According to RPBE//rev-vdW-DF2, CH₂NCH(ads) → CHNCH(ads) + H(ads) on Si-terminated tetragonal MoSi₂(112) (remark: not checked against measurements; the surface itself rearranges) has a ΔrE for separately adsorbed species of 0.52 eV.
At the RPBE//rev-vdW-DF2 level, the reaction Sc(acac)2* → Sc(acac)* + acac* on Sc/Si-terminated ScSi(010) (axes c < a < b) (acac: acetylacetonate) (remark: this method puts whole depositions too far uphill; the program warned about an electronic state) shows a ΔrE for separately adsorbed species of 1.67 eV.
According to r2SCAN+rVV10//rev-vdW-DF2, the dissociation of cyclo[CH(SiH₂)CHCHCHCH]* into cyclo[CH(SiH)CHCHCHCH]* and H* on the Si-terminated IrSi(011) surface (axes b < a < c) (remark: not checked against measurements) has a ΔrE for separately adsorbed species of -0.09 eV.
According to RPBE//rev-vdW-DF2, the reaction of adsorbed AlH₃I with adsorbed TiI₃ to give adsorbed TiHI₃ and adsorbed AlH₂I on Al-terminated γ-TiAl(110) (remark: this method puts whole depositions too far uphill; a bond is so stretched that an adsorbate may be little more than its pieces) has a ΔrE for separately adsorbed species of -0.19 eV.
At the r2SCAN+rVV10 level, the reaction C5H5* → C5H4* + H* (ligand's decomposition on a metal; following CpH → C5H5* + H) on Mo(110) clean surface (surface cell area 1.12 nm²) (remark: not checked against measurements) shows a ΔE_rxn of -0.09 eV and a reaction energy into the product at the optimal site identified of -0.38 eV.
At the optB88-vdW//r2SCAN+rVV10 level, the reaction RuO4 → RuO3* + O* at a full inhibitor layer of ethanol (bound by EtOH → C2H5O* + ½ H2; 5.7 per nm²), less one molecule per cell, on bare Ru(0001) surface (1.57 nm² surface unit cell) (remark: not checked against measurements; other bonds change too; the inhibitors move aside, over an unknown barrier) shows a final-state energy with products adsorbed, relative to reactants at infinite separation of -4.83 eV.
At the r2SCAN+rVV10//rev-vdW-DF2 level, the reaction TiCpNCl* → TiCpN* + Cl* on N/Ti-terminated TiN(100) (remark: this method puts whole depositions too far uphill) shows a ΔrE for separately adsorbed species of 0.78 eV.
According to r2SCAN+rVV10//rev-vdW-DF2, the elementary step CH₃CH₂CH₂C* + * → CH₃CH₂CHC* + H* on CoSi₂(111) with Si termination (remark: not checked against measurements) has a ΔrE for separately adsorbed species of -0.16 eV.
According to RPBE//rev-vdW-DF2, the dissociation of adsorbed NH₂NH into adsorbed NH₂N and H on Ir(111) (remark: not checked against measurements) has a ΔrE for separately adsorbed species of 0.08 eV.
According to RPBE//r2SCAN+rVV10, the reaction SiH3* + H* → SiH2* + H2(g) (elimination from an adsorbed fragment; the group's H leaves with the other site's H) at the two atoms of one dimer (Ge-SiH3 and Ge-H) on otherwise H-covered Ge(001)-2×1 (2.56 nm² cell) (remark: not checked against measurements; a structure isn't fully relaxed; the path's product lies well above the lowest) has an energy change of reaction, final state = separated products of 2.06 eV and an energy cost of desorbing the gaseous product from the surface of -0.01 eV.
At the RPBE//r2SCAN+rVV10 level, the etch step ClF3(g) → ClF (near the surface, with no covalent bond to it) + F (on 1 Si and 1 Ti) + F (on 1 Ti) (ClF3 breaking its Cl-F bond) on bare C54-TiSi2(001) (surface unit cell of 1.57 nm²) (remark: not checked against measurements; the surface is metastable, as it has a lower form) shows an energy of reaction, separated reactants to product of -6.81 eV.
According to rev-vdW-DF2, SiHN(CH₃)₂* → SiN(CH₃)₂* + H* on Ni/Si-terminated NiSi(111) (remark: not checked against measurements) has a ΔrE for separately adsorbed species of -0.34 eV.
At the optB88-vdW//rev-vdW-DF2 level, the transfer of one hydrogen atom from adsorbed C₂H₂ to the Mo/N-terminated β-Mo₂N(001) surface to leave adsorbed CHC (remark: not checked against measurements) shows a ΔrE for separately adsorbed species of -0.06 eV.
According to rev-vdW-DF2//r2SCAN+rVV10, the etch step (*O)3SiF + HCl(g) → (*O)2SiClF + *OH (HCl breaking the Si-O back bond) on amorphous SiO₂ surface with 1.4 free OH/nm² (at the silicon atom that originally has one 1.58 Å Si-F bond and 1.63, 1.63 and 1.65 Å Si-O bonds, losing the 1.65 Å bond, 1.45 nm² per cell) (remark: not checked against measurements; one patch of a glass that a learned potential made; one site of one small amorphous model; other bonds change too; the surface is metastable, as it has a lower form) has a relative energy of the product (separated reactants = 0) of -1.11 eV.
At the rev-vdW-DF2 level, the surface reaction cyclo[C(CH₃)CH₂CH₂CH₂CH₂](ads) → cyclo[C(CH₃)CH₂CH₂CH₂CH](ads) + H(ads) on Al₃Sc(111) with mixed Al/Sc termination (remark: not checked against measurements) shows a ΔrE for separately adsorbed species of -0.12 eV.
According to HSE06-D3(BJ)//r2SCAN+rVV10, the reaction Cl* + H* → HCl(g) (recombinative desorption) at an adatom and the nearest rest atom (Si-Cl and Ge-H) on otherwise clean silicon(111)-2×2 with adatoms (surface cell area 1.54 nm²) (remark: not checked against measurements) has an energy change of reaction, final state = separated products of 2.30 eV, a surface reaction energy excluding product desorption of 1.93 eV and an energy cost of desorbing the gaseous product from the surface of 0.37 eV.
According to rev-vdW-DF2, the reaction AlHF* → AlH* + F* on W(110) (remark: this method puts whole depositions too far uphill) has a ΔrE for separately adsorbed species of 0.98 eV.
At the r2SCAN+rVV10 level, the reaction O-H* + HfCp(NMe2)3 → O-Hf(C5H5)(NMe2)2* + HNMe2 (HfCp(NMe2)3 = (cyclopentadienyl)tris(dimethylamido)hafnium) at a full inhibitor layer of pyrrole (bound by pyrrole + OH* → C4H4N* + H2O; 3.3 per nm²), less one molecule per cell, on OH-terminated amorphous HfO₂ (6.7 OH nm⁻²) (1.19 nm² surface unit cell) (remark: not checked against measurements; one patch of a glass that a learned potential made; the separated products may be too high) shows a reaction energy to the fully separated products, referenced to the separated reactants of -1.13 eV.
At the optB88-vdW//rev-vdW-DF2 level, the reaction SiCl3* → SiCl2* + Cl* on Si-terminated TaSi2(10-12) (remark: not checked against measurements) shows a ΔrE for separately adsorbed species of -0.20 eV.
According to HSE06-D3(BJ)//r2SCAN+rVV10, the etch step (*C)SiH3 + H(g) → *C• + SiH4(g) (H• breaking the last Si-C back bond, from the Si side; once the site has reacted with 2 H2) on H-covered 4H-SiC(0001) with one adatom bound to each topmost Si (0.98 nm² supercell) (remark: not checked against measurements; may include the relief of strain in an etched pit; on the hexagonally stacked one of this polytype's two terraces; other bonds change too) has an E_rxn (non-interacting products minus non-interacting reactants) of -1.64 eV, a reaction energy before product desorption (relative to isolated reactants) of -1.99 eV and an energy required to desorb the volatile reaction product of 0.35 eV.
At the rev-vdW-DF2 level, the reaction Co(EtCp)* + O* → Co* + cyclo[C(CH2CH3)(O)CHCHCHCH]* on Co(0001) (remark: this method puts whole depositions too far uphill) shows a ΔrE for separately adsorbed species of 1.25 eV.
According to optB88-vdW//rev-vdW-DF2, the reaction Rh(MeCp)(chd)* + O* → Rh(chd)* + cyclo[C(CH3)(O)CHCHCHCH]* on Rh(211) (chd: 1,3-cyclohexadiene) (remark: this method puts whole depositions too far uphill) has a ΔrE for separately adsorbed species of -1.12 eV.
According to optB88-vdW//rev-vdW-DF2, the reaction between RuF₅ and SiCl₃ adsorbates giving surface-bound RuF₄ and SiCl₃F on the (110) face of CsCl-type RuSi terminated by both ruthenium and silicon (remark: this method puts whole depositions too far uphill) has a ΔrE for separately adsorbed species of -0.10 eV.
At the r2SCAN+rVV10 level, the reaction N-H* + CoCp2 → N-Co(C5H5)* + CpH (first ligand exchange) on β-Si3N4(0001) with 6.0 NH2 and 6.0 NH per nm² (1.50 nm² cell) (remark: not checked against measurements; its electronic state is in doubt) shows a reaction energy with both reactants and products at infinite separation of 1.18 eV, a reaction energy at the most stable site found, from separated reactants to separated products of 0.93 eV and an energy cost of desorbing the gaseous product from the surface of 0.09 eV.
At the rev-vdW-DF2 on r2SCAN+rVV10 geometries level, the reaction Nb-O + H2O → Nb-OH + H-O of one molecule with one Nb-O bond in non-crystalline Nb₂O₅ (one representative site, d(Nb–O) = 1.91 Å, ∠Nb–O–Nb = 151°, attacked Nb bound to 5 O, leaving O to 2 Nb) (remark: the same calculation in r2SCAN+rVV10 missed its lab check on reaction energies; a learned potential made the glass; other bonds change too; the search is unsure in glasses with a metal; the attacked bond doesn't fully break) shows a reaction energy relative to the gas-phase molecule and the pristine glass (negative = exothermic) of -0.44 eV.
At the r2SCAN+rVV10//rev-vdW-DF2 level, the Ta(CH₃O)* ⟶ Ta* + CH₃O* dissociation on the Al-terminated (110) facet of Al₃Ta (remark: this method puts whole depositions too far uphill) shows a ΔrE for separately adsorbed species of 0.80 eV.
According to r2SCAN+rVV10//rev-vdW-DF2, the reaction Ni(EtCp)* + H* → Ni* + EtCpH* on Ni(111) (EtCpH: 1-ethylcyclopentadiene) (remark: this method puts whole depositions too far uphill) has a ΔrE for separately adsorbed species of 0.99 eV.
At the r2SCAN+rVV10 level, the reaction P-O + H2O → P-OH + H-O of one molecule with one P-O bond in borophosphosilicate glass (Si₂₈B₆P₄O₇₅, B:P:Si = 3:2:14) (one site chosen for a low-lying TS, bond length 1.58 Å, attacked P neighbors: 4 O, leaving O neighbors: 1 P + 1 Si, P–O–Si angle: 131°) (remark: this method missed its lab check on reaction energies; the glass is a bond-switching model) shows a reaction energy relative to the gas-phase molecule and the pristine glass (negative = exothermic) of -0.67 eV.
At the rev-vdW-DF2 level, CCCCC* dissociation into CCCC* and C* on the Co/Si-terminated CoSi(100) surface (remark: not checked against measurements; the surface itself rearranges) shows a ΔrE for separately adsorbed species of 0.81 eV.
At the optB88-vdW//rev-vdW-DF2 level, the elementary step (CH₃)₃CN(ad) → CH₃C(CH₃)N(ad) + CH₃(ad) on ε-TaN(10-11) terminated by N atoms (remark: not checked against measurements) shows a ΔrE for separately adsorbed species of -0.17 eV.
At the optB88-vdW//rev-vdW-DF2 level, the elementary step SiI₃* + * → SiI₂* + I* on Mo₃Si(110) with Si termination (remark: not checked against measurements) shows a ΔrE for separately adsorbed species of -0.10 eV.
At the optB88-vdW//rev-vdW-DF2 level, the reaction of adsorbed Si₂H₆ with adsorbed Cl to form adsorbed SiH₃SiH₂ and adsorbed HCl on the Si-terminated (111) facet of NiSi₂ (remark: not checked against measurements) shows a ΔrE for separately adsorbed species of 0.70 eV.